First-principles data

DFT (r2SCAN) gives Y3BC3 (space group P4/mmm) a DOS(EF) of 0.16 per eV per atom.

DFT (r2SCAN) gives LiRhPtGa (space group F-43m) a DOS(EF) of 0.27 per eV per atom.

DFT (r2SCAN) gives Sc3Ag2In (space group P4/mmm) a DOS(EF) of 0.71 per eV per atom.

DFT (r2SCAN) gives MoFe3 (space group P4/mmm) a DOS(EF) of 0.56 per eV per atom.

DFT (r2SCAN) gives CaMgAg4 (space group C2/m) a DOS(EF) of 0.36 per eV per atom.

DFT (r2SCAN) gives AgAu (space group I41/amd) a DOS(EF) of 0.25 per eV per atom.

DFT (r2SCAN) predicts that Ba2CaPt2 (space group Immm) has a DOS(EF) of 0.49 per eV per atom.

DFT (r2SCAN) gives Ni2Al2Si (space group Pmmn) a DOS(EF) of 0.30 per eV per atom.